At the r2SCAN+rVV10 level, monoclinic C6H3KN2O4 (Cc) shows a bulk over shear modulus of 2.60, a longitudinal sound speed of 5.00 km/s, a transverse sound speed of 2.52 km/s, a mean sound speed of 2.82 km/s, a Debye temperature of 376 K and a minimum lattice thermal conductivity of 1.1 W/(m K).
At the r2SCAN+U+rVV10 level, triclinic MgCo5MnO12 (P1) shows a bulk over shear modulus of 1.72, a longitudinal sound speed of 5.87 km/s, a transverse sound speed of 3.36 km/s, a mean sound speed of 3.73 km/s, a Debye temperature of 518 K and a minimum lattice thermal conductivity of 1.5 W/(m K).
At the r2SCAN level, monoclinic Hf4S (P2/c) (remark: metallic, and in good metals electrons carry most of the heat) shows a bulk over shear modulus of 1.88, a longitudinal sound speed of 4.22 km/s, a transverse sound speed of 2.35 km/s, a mean sound speed of 2.62 km/s, a Debye temperature of 282 K and a minimum lattice thermal conductivity of 0.65 W/(m K).
According to r2SCAN, Ba3ZnSb2O9 (P-3m1) has a bulk over shear modulus of 1.81, a longitudinal sound speed of 5.89 km/s, a transverse sound speed of 3.32 km/s, a mean sound speed of 3.70 km/s, a Debye temperature of 460 K and a minimum lattice thermal conductivity of 1.2 W/(m K).
At the r2SCAN level, Sc8Ge3Te4S (R-3m) (remark: metallic, and in good metals electrons carry most of the heat) shows a bulk over shear modulus of 1.51, a longitudinal sound speed of 5.26 km/s, a transverse sound speed of 3.12 km/s, a mean sound speed of 3.46 km/s, a Debye temperature of 362 K and a minimum lattice thermal conductivity of 0.79 W/(m K).
At the r2SCAN level, tetragonal Ca2MgGaN (P4/mmm) (remark: metallic, and in good metals electrons carry most of the heat) shows a bulk over shear modulus of 1.40, a longitudinal sound speed of 6.20 km/s, a transverse sound speed of 3.75 km/s, a mean sound speed of 4.15 km/s, a Debye temperature of 453 K and a minimum lattice thermal conductivity of 1.0 W/(m K).
At the r2SCAN+rVV10 level, tetragonal Y5AlTe4 (I4/m) (remark: metallic, and in good metals electrons carry most of the heat) shows a bulk over shear modulus of 1.73, a longitudinal sound speed of 4.42 km/s, a transverse sound speed of 2.53 km/s, a mean sound speed of 2.81 km/s, a Debye temperature of 272 K and a minimum lattice thermal conductivity of 0.56 W/(m K).
At the r2SCAN level, tetragonal Mg3Rh4Ga (P4/mmm) (remark: metallic, and in good metals electrons carry most of the heat) shows a bulk over shear modulus of 1.90, a longitudinal sound speed of 5.58 km/s, a transverse sound speed of 3.11 km/s, a mean sound speed of 3.46 km/s, a Debye temperature of 424 K and a minimum lattice thermal conductivity of 1.1 W/(m K).
According to r2SCAN, monoclinic ZrSiSb2 (Pm) (remark: metallic, and in good metals electrons carry most of the heat) has a bulk over shear modulus of 1.46, a longitudinal sound speed of 5.04 km/s, a transverse sound speed of 3.02 km/s, a mean sound speed of 3.34 km/s, a Debye temperature of 352 K and a minimum lattice thermal conductivity of 0.77 W/(m K).
According to r2SCAN, rhombohedral Ca2LaAg2Sn2 (R-3m) (remark: metallic, and in good metals electrons carry most of the heat) has a bulk over shear modulus of 1.43, a longitudinal sound speed of 3.89 km/s, a transverse sound speed of 2.34 km/s, a mean sound speed of 2.59 km/s, a Debye temperature of 255 K and a minimum lattice thermal conductivity of 0.52 W/(m K).
According to r2SCAN, orthorhombic Ba2Ru4Ge3As (Amm2) (remark: metallic, and in good metals electrons carry most of the heat) has a bulk over shear modulus of 1.42, a longitudinal sound speed of 4.19 km/s, a transverse sound speed of 2.52 km/s, a mean sound speed of 2.79 km/s, a Debye temperature of 300 K and a minimum lattice thermal conductivity of 0.67 W/(m K).
When SiC (P63mc) is measured, the longitudinal speed of sound is 13260 m/s (6H, 300 K) and the Debye temperature is 1200 K (6H, 300 K). When SiC (phase not stated) is measured, the transverse speed of sound is 7.57 km/s (typical polycrystalline ceramic, density 3.16 g/cm3). At the r2SCAN level, 6H-SiC (P63mc) shows a bulk over shear modulus of 1.12, a longitudinal sound speed of 12.4 km/s, a transverse sound speed of 7.93 km/s, a mean sound speed of 8.72 km/s, a Debye temperature of 1192 K and a minimum lattice thermal conductivity of 3.3 W/(m K).
At the r2SCAN+U level, Na-ordered P2-NaCo2O4 shows a bulk over shear modulus of 1.96, a longitudinal sound speed of 6.09 km/s, a transverse sound speed of 3.36 km/s, a mean sound speed of 3.74 km/s, a Debye temperature of 504 K and a minimum lattice thermal conductivity of 1.5 W/(m K).
According to r2SCAN, CaPtTeO6 (P-31c) has a bulk over shear modulus of 2.04, a longitudinal sound speed of 5.41 km/s, a transverse sound speed of 2.95 km/s, a mean sound speed of 3.29 km/s, a Debye temperature of 415 K and a minimum lattice thermal conductivity of 1.1 W/(m K).
According to r2SCAN, TiV2Al3 (Cmmm) (remark: metallic, and in good metals electrons carry most of the heat) has a bulk over shear modulus of 1.70, a longitudinal sound speed of 7.02 km/s, a transverse sound speed of 4.03 km/s, a mean sound speed of 4.48 km/s, a Debye temperature of 539 K and a minimum lattice thermal conductivity of 1.4 W/(m K).
According to r2SCAN, double perovskite NaGdMgWO6 has a bulk over shear modulus of 1.83, a longitudinal sound speed of 5.88 km/s, a transverse sound speed of 3.30 km/s, a mean sound speed of 3.67 km/s, a Debye temperature of 484 K and a minimum lattice thermal conductivity of 1.4 W/(m K).
According to r2SCAN+U+rVV10, monoclinic Sn2VF6 (C2/m) has a bulk over shear modulus of 2.02, a longitudinal sound speed of 3.31 km/s, a transverse sound speed of 1.81 km/s, a mean sound speed of 2.02 km/s, a Debye temperature of 246 K and a minimum lattice thermal conductivity of 0.65 W/(m K).
At the r2SCAN level, TiNbPdAu (P4mm) (remark: metallic, and in good metals electrons carry most of the heat) shows a bulk over shear modulus of 2.45, a longitudinal sound speed of 4.98 km/s, a transverse sound speed of 2.56 km/s, a mean sound speed of 2.87 km/s, a Debye temperature of 335 K and a minimum lattice thermal conductivity of 0.86 W/(m K).
According to r2SCAN, Ca(BH4)2 (P42/m) has a bulk over shear modulus of 1.76, a longitudinal sound speed of 5.45 km/s, a transverse sound speed of 3.10 km/s, a mean sound speed of 3.44 km/s, a Debye temperature of 495 K and a minimum lattice thermal conductivity of 1.5 W/(m K).
At the r2SCAN level, orthorhombic SrAgAl2 (Cmcm) (remark: metallic, and in good metals electrons carry most of the heat) shows a bulk over shear modulus of 1.61, a longitudinal sound speed of 4.45 km/s, a transverse sound speed of 2.60 km/s, a mean sound speed of 2.88 km/s, a Debye temperature of 299 K and a minimum lattice thermal conductivity of 0.65 W/(m K).
At the r2SCAN+U level, rhombohedral MgMn2SnO6 (R3) shows a bulk over shear modulus of 2.19, a longitudinal sound speed of 7.16 km/s, a transverse sound speed of 3.81 km/s, a mean sound speed of 4.26 km/s, a Debye temperature of 573 K and a minimum lattice thermal conductivity of 1.7 W/(m K).
According to r2SCAN, cubic Ge3N4 (I-43d) has a bulk over shear modulus of 1.84, a longitudinal sound speed of 7.85 km/s, a transverse sound speed of 4.40 km/s, a mean sound speed of 4.90 km/s, a Debye temperature of 651 K and a minimum lattice thermal conductivity of 1.8 W/(m K).
At the r2SCAN level, InOF (Fddd) shows a bulk over shear modulus of 2.48, a longitudinal sound speed of 6.10 km/s, a transverse sound speed of 3.13 km/s, a mean sound speed of 3.50 km/s, a Debye temperature of 448 K and a minimum lattice thermal conductivity of 1.3 W/(m K).
According to r2SCAN+U, orthorhombic AgNiF3 (Pnma) has a bulk over shear modulus of 3.96, a longitudinal sound speed of 4.75 km/s, a transverse sound speed of 2.06 km/s, a mean sound speed of 2.33 km/s, a Debye temperature of 302 K and a minimum lattice thermal conductivity of 0.93 W/(m K).